Computed values

low quartz (SiO₂), Ag substitutional on Si, spin-polarized, total moment 1 μB at charge state 0 and 0 μB at charge state -1 by r2SCAN (remark: a lower electronic state was found; such values missed their lab check) => reorganisation energy λ for q = 0, starting at the q = -1 equilibrium geometry 0.93 eV, HR factor, q = 0, starting at the q = -1 geometry 45, effective harmonic phonon energy of the q = 0 potential energy curve in the 0/-1 configuration coordinate diagram 14 meV, reorganisation energy λ for q = -1, starting at the q = 0 equilibrium geometry 0.86 eV, HR factor, q = -1, starting at the q = 0 geometry 32, effective harmonic phonon energy of the q = -1 potential energy curve in the 0/-1 configuration coordinate diagram 18 meV
a-Ga-Zn-O (cation ratio Ga:Zn = 2:1), Zn atom (neighbours O at 1.88, 1.93 and 1.94 Å; nearest metal Ga at 2.84 Å; 2.52 Å from the defect) at an O vacancy (charge +1; the missing O was bonded to 2 Ga and 1 Zn; nearest metals Ga at 1.9 Å, Zn at 2.5 Å, Zn at 2.9 Å, Ga at 3.2 Å and Ga at 3.5 Å) by HSE06 on r²SCAN geometries (remark: a learned potential made the glass; this form is never the stable one in HSE06) => s-like net spin within the atom's PAW radius 0.007 electrons, p-electron spin moment of the atom within its PAW sphere 0.007 electrons, nd↑ − nd↓ in the atom's PAW sphere 0.008 electrons
reaction Rh(C2H4)2(Cp)* → Rh(C2H4)(Cp)* + C2H4* on Rh(100) by harmonic transition-state theory on optB88-vdW//rev-vdW-DF2 (remark: the same calculation in rev-vdW-DF2 missed its lab check on barriers; a bond is so stretched that an adsorbate may be little more than its pieces; a pose with a barely broken bond is lower; an earlier saddle may be higher) => lg(k_rev/s⁻¹) at 300 °C, site-normalised, unit coverages 3.5
gaseous P(vinyl), name: vinylphosphorus by binary-encounter-Bethe (BEB) theory on G0W0 levels//ωB97X-D3(BJ) (remark: not checked against measurements) => Maxwellian electron-impact ionization rate coefficient at Te = 2 eV 3.5e-16 m³/s, Maxwellian electron-impact ionization rate coefficient at Te = 3 eV 2.6e-15 m³/s, Maxwellian electron-impact ionization rate coefficient at Te = 5 eV 1.5e-14 m³/s, Maxwellian electron-impact ionization rate coefficient at Te = 10 eV 7.2e-14 m³/s
nitrogen on the oxygen site with added fluorine near the interface of a-SiO₂ on a-InGaZnO₄, 6.5 Å into the a-InGaZnO₄ from interface 1 by HISS (remark: one site in one model; a metastable level in HSE06; the glass itself may hold the carrier; includes a wider rearrangement of the stack; its depth differs with its charge; the same calculation in HSE06 missed its lab check) => defect level (+1/0) above EV of a-InGaZnO₄ 3.33 eV, defect level (0/-1) above EV of a-InGaZnO₄ 2.90 eV
Hf(HBr)(NH₂)Br₃ adsorbed on the Hf/N termination of HfN(100) by r²SCAN+rVV10//rev-vdW-DF2 (remark: the same calculation in rev-vdW-DF2 missed its lab check) => formation energy relative to Hf(s), HBr(g), NH₃(g) and H₂(g) -10.62 eV
reconstructed fluorinated wurtzite ZnO(101̄0) surface bearing F, after adsorption of 1.5 HF molecules per nm², removal of one surface atom as H2O(g), A = 1.34 nm² per surface cell by rev-vdW-DF2//r²SCAN+rVV10 (remark: not checked against measurements; a rebuilt layer, which a real surface needn't reach; an upper bound) => lowest-energy removal cost among the sites examined, any ligands taken off the surface 1.71 eV
gas-phase oxidative-addition pathway from MoBr₄ + H₂O to MoH(OH)Br₄ by PBE0-D3(BJ)//ωB97X-D3(BJ) (remark: the same calculation in ωB97M-V missed its lab check on activation energies) => H(TS) − H(separated reactants) at 298 K on the triplet (S = 1) surface 247.7 kJ/mol
ZnInGaO₄ (R3m), Br substitutional on O, ordered model, O site with 1 Ga and 3 Zn neighbors, q = +1, defect density 1e20 cm⁻³, without phonon-carrier scattering by r²SCAN + T-matrix and Boltzmann transport (remark: this method missed its lab check on dopants that give free carriers; the real, disordered material conducts heat much less well) => mean rate of pure mass-difference scattering of phonons by defects at 0.5 THz 0.0051 ns⁻¹, mean rate of pure mass-difference scattering of phonons by defects at 1 THz 0.089 ns⁻¹, mean rate of pure mass-difference scattering of phonons by defects at 1.5 THz 0.56 ns⁻¹, mean rate of pure mass-difference scattering of phonons by defects at 2 THz 2.3 ns⁻¹, mean rate of pure mass-difference scattering of phonons by defects at 3 THz 14 ns⁻¹, mean rate of pure mass-difference scattering of phonons by defects at 4 THz 27 ns⁻¹
InP, Be substitutional on In neighboring an O substitutional on P, charge +2, Cs symmetry, atom: the defect's O, with 1 Be and 1 P as neighbours by r2SCAN => Be–O–P bond angle 133 °
the aqueous cleavage of the Ta-O bond of TaO(OH)2-OTaO(OH)2 (a cluster model of Ta2O5) by two HF, 3 further explicit waters, etchant at 1 mol/L, its parts already together, a path on which the metal first binds the new group by ωB97M-V/SMD//B3LYP-D4 (remark: this method missed its lab check; no saddle was found, so a constrained structure stands in for it; includes the metal's uptake of water; the metal may hold too few waters; forms with a further bridge, which can be much lower, were left out) => electronic energy of the fourth transition state (Ta–O bond breaking) with respect to the isolated reactants -182.1 kJ/mol
HfO₂(001) (monoclinic, clean surface), F atom (bonded to Si, and to Hf of the surface; F-Si 1.71 Å, F-surface Hf 2.20 Å) of intact adsorbed SiF4, coverage = 0.95/nm2 by PBEsol ΔSCF on r²SCAN+rVV10 geometries (remark: its lab check passed, but had no case like this; the surface is metastable, as it has a lower form; at best metastable, as a reacted form is lower; a bond of the surface opens) => F 1s binding energy (referenced to the vacuum level of the adsorbate-free surface, calibrated to one measured line) 693.02 eV
amorphous In-Ga-Zn oxide (In:Ga:Zn = 5:1:3), O atom (bonded to 2 In, 1 Ga and 1 Zn; 3.59 Å from the defect) at an O vacancy holding one H (charge -1; as H on metal; the missing O was bonded to 3 In and 1 Zn; nearest metals In at 1.6 Å, In at 2.0 Å, Zn at 2.1 Å, In at 2.7 Å and In at 3.4 Å) by r2SCAN (remark: such values missed their lab check; a learned potential made the glass; it may ionize in a larger cell; metals trap two of the electrons, and in HSE06 such forms are almost never as stable as charge +1) => NQCC C_Q for ¹⁷O 3.81 MHz, asymmetry parameter of the nuclear quadrupole interaction 0.52
N/Cl anion-codoped Pca21 ZrO₂, N on 3.12% and Cl on 3.12% of the anion sublattice, no applied stress, Zr₃₂O₆₀N₂Cl₂ model cell, single-domain crystal, axis convention: 1 the longest axis, 3 parallel to P on the fluorite-referenced branch by r2SCAN (remark: not checked against measurements) => e33 -1.44 C/m², e31 -2.08 C/m², e32 -2.00 C/m², e15 -0.37 C/m², e24 0.63 C/m²
Si, Te on a lattice site neighboring C in an interstitial position, spin-polarized, total moment 1 μB at charge state +1 and 0 μB at charge state 0 by HSE06 (remark: from an extrapolated curve; such barriers missed their lab check, and real ones can be far lower) => classical activation energy for hole capture at charge 0, from the CC diagram 0.65 eV
the transition state of the gas-phase ligand exchange MoH(O)2F + SiH4 → MoH2(O)2 + SiH3F, singlet path by ωB97X-D3(BJ) => Si-F distance (forming bond) 1.84 Å, Mayer bond order of the forming Si-F bond 0.56
gas-phase activation of H₂S by Ir(acac)(CO)₂ to give the oxidative-addition product IrH(acac)(SH)(CO)₂, acac: acetylacetonate by r²SCAN-D4//ωB97X-D3(BJ) (remark: the same calculation in ωB97M-V missed its lab check on activation energies) => enthalpy of the singlet transition state relative to the separated reactants at 298 K 63.9 kJ/mol
gas-phase dissociation Zr(NHMe)(NMe2)3⁻ → Zr(NHMe)(NMe2)2 + NMe2⁻ by ωB97M-V//ωB97X-D3(BJ) (remark: not checked against measurements; the ion is at best metastable) => E_diss at 0 K 2.86 eV
cubic Y2O3 (Ia-3), vanadium (V, which isn't a vacancy) on Y's site, in its lowest form at each charge by HSE06 (remark: the supercell may bias an open shell's anisotropy; not checked against measurements) => formation enthalpy change ΔHf of the defect (q = -1, EF = E_VBM) at -1.5% hydrostatic volumetric strain -70 meV, formation enthalpy change ΔHf of the defect (q = -1, EF = E_VBM) at +1.5% hydrostatic volumetric strain 63 meV, ΔEf at -2% biaxial strain in the (001) plane, lowest-energy defect orientation, q = -1, EF = E_VBM -144 meV, ΔEf at +2% biaxial strain in the (001) plane, lowest-energy defect orientation, q = -1, EF = E_VBM 16 meV, formation energy at -1% strain under [110] uniaxial stress relative to the unstrained crystal, charge state -1, energetically most favourable orientation, Fermi level at the valence band maximum -38 meV, formation energy at +1% strain under [110] uniaxial stress relative to the unstrained crystal, charge state -1, energetically most favourable orientation, Fermi level at the valence band maximum -4 meV
Si–C bond scission in Si(OSiH₃)(OH)₂–CH₃ (low-k SiCOH cluster model) by HF together with H₃O⁺ in water, 3 extra explicit H2O, [preassociated etchant] = 1 M, associative mechanism by ωB97M-V/SMD//B3LYP-D4 (remark: this method missed its lab check) => Δ‡G at 25 °C (greatest increase from the reactants or any preceding local minimum) 157.8 kJ/mol, base-10 logarithm of the per-bond Eyring rate in s⁻¹ at 25 °C and a pre-associated etchant concentration of 1 mol L⁻¹ -14.9
OsSi (Pm-3m), free-standing 1.46 nm thick (110) film, 7 atomic layers by RPBE on rescaled r²SCAN geometries (remark: not checked against measurements) => E − E_bulk per atom at 0 K 0.177 eV per atom, effective surface energy γ_eff at 0 K (excess energy per nominal area) 1.60 J/m²
(101̄0) surface of AlN with one NH₂ group bonded to each outermost aluminum and one hydrogen atom to each outermost nitrogen, band of the antisymmetric N-H stretch of NH2 bonded to Al and Hf (one mode per cell) at the reacting site before the step N-H* + N-Hf(NH2)3* → (N)2Hf(NH2)2* + NH3 (earlier: HfCl4 binds at N-H and loses Cl as HCl, then NH3 replaces the grafted group's Cl with NH2, releasing HCl (three times)), A_cell = 0.9 nm² by rev-vdW-DF2 => mean bond distance of the stretching bonds 1.027 Å
polar orthorhombic (Pca21) Hf0.5Zr0.5O2 with Se on 1.56% of the anion sites, stress-free, one quasi-random Hf16Zr16O63Se cell, single domain, axis 1 the long one and 3 along the polarization as counted from fluorite by r2SCAN (remark: not checked against measurements) => second-order elastic constant C44 85 GPa, second-order elastic constant C55 85 GPa, second-order elastic constant C66 116 GPa
the gas-phase dissociative electron attachment e⁻ + La(NH2)(OiPr)2 → La(OiPr)2 + NH2⁻ by PBE0-D3(BJ)//ωB97X-D3(BJ) (remark: not checked against measurements) => 0 K thermochemical limit for the reaction 3.15 eV
interstitial nitrogen just below the silicon-terminated (101̄2) surface of TaSi₂, 4.9 N/nm² adlayer (5 per cell), weakest-bound atom placed in its most stable position at most 2.15 Å beneath the surface, all others adsorbed by rev-vdW-DF2 (remark: this method missed its lab check on pure metals) => energy relative to adsorbed N 0.48 eV
gaseous RhHCl, name: chlorohydridorhodium by G0W0@ωB97X-D3(BJ)//ωB97X-D3(BJ) (remark: not checked against measurements) => IE of occupied level 1, numbered from the top with degenerate levels merged 9.3 eV, IE of occupied level 2, numbered from the top with degenerate levels merged 9.3 eV, IE of occupied level 3, numbered from the top with degenerate levels merged 9.6 eV, IE of occupied level 4, numbered from the top with degenerate levels merged 10.1 eV, IE of occupied level 5, numbered from the top with degenerate levels merged 10.3 eV, IE of occupied level 6, numbered from the top with degenerate levels merged 10.7 eV
amorphous Al2O3 with 7.2 F per nm², surface F atom (bonded to Al, and to Mg of the adsorbate; 0.2 Å above the adsorbate-free surface's top heavy atom; one of 2 alike) beside intact adsorbed MgCp2, coverage 0.90 per nm² by PBEsol ΔSCF on r²SCAN+rVV10 geometries (remark: its lab check passed, but had no case like this; one small patch, and a learned potential made the glass; the surface is metastable, as it has a lower form; partly dissociated, with a bond stretched by over 18%; a bond of the surface opens) => F 1s binding energy (referenced to the vacuum level of the adsorbate-free surface, calibrated to one measured line) 692.85 eV
TiSi₂O₆ in the amorphous state, one Kr atom, at one cell's bottleneck, in a ring of 3 Ti, 4 Si and 7 O atoms, centred 2.19 Å from the nearest atom of the undisturbed glass, closest contact Kr to O 2.66 Å, at the transition state by r²SCAN+rVV10 (remark: a learned potential made the glass) => atoms-in-molecules (AIM) charge on krypton 0.03 e, maximum host-atom displacement 0.58 Å, glass strain energy 1.01 eV
unsupported monolayer graphene, one impact of a neutral 25 eV F atom, normal incidence, impact parameters 1.10 Å and 1.11 Å to two topmost C atoms, T = 0 K by r²SCAN molecular dynamics (remark: one trajectory, not a mean) => end-of-run kinetic energy of the non-escaping atoms at t = 185 fs 8.39 eV, potential energy change at the end of the simulation (185 fs) 10.57 eV, dissipated energy E_diss from damping that mimics the surrounding solid (end of run, 185 fs) 2.76 eV
the gas-phase protolysis RuF5 + HI → RuF4I + HF by ωB97X-D3(BJ) => ΔrS(298 K, 1 bar) -3.9 J/(mol K), ΔZPVE from reactants to products 5.7 kJ/mol
bilayer CaCl₂ in the CdI₂ structure, parallel, AbC AbC stacked, sites labeled bottom to top, uppercase for anions and lowercase for cations by optB86b-vdW (remark: not checked against measurements) => interlayer gap Δz between the interfacial atomic planes 2.960 Å, interlayer shear phonon frequency with the layers treated as rigid 20.1 cm⁻¹, rigid-layer compressional mode frequency 38.8 cm⁻¹
monoclinic ZrO₂, Al substitutional on Zr neighboring H in an interstitial position, charge -1, spin 1/2, about C1 symmetry, nucleus: Zr with 7 O at 2.05 to 2.30 Å, 5.79 Å from the atom with the most spin by DD-PBE0 on HSE06 geometries (remark: hardly checked against measurements for such a metal; this charge is never the stable one; the orbital term is left out, and may be large; the isotropic part lacks core polarization) => b(⁹¹Zr) (axial hf coupling, A∥ = a + 2b) 0.41 MHz